chalcopyrite MgSnAs₂ [I-42d] (temperature: 900, bands: hse06, carriers: electrons, doping: 19) was studied in strained cells' stresses (r2SCAN), where its longitudinal elastic modulus (AMSET input) equals 87 GPa.